Simulation summary

formula; case; functional; remark; ¹¹⁵In quadrupole coupling C_Q (eQV_zz/h) [MHz]
a-InGaZnO₄; "In atom (bonded to 6 O; 3.92 Å from the defect) at an O vacancy holding one H (charge +1; as H on metal; the missing O was bonded to 1 In and 2 Ga; nearest metals Ga at 1.9 Å, Ga at 2.1 Å, In at 2.3 Å, Zn at 2.8 Å and Zn at 3.1 Å)"; HSE06 on r2SCAN geometries; "such values missed their lab check, which had only other elements; a learned potential made the glass; includes a lasting rearrangement of the glass; the sign means little, as η is near 1"; -132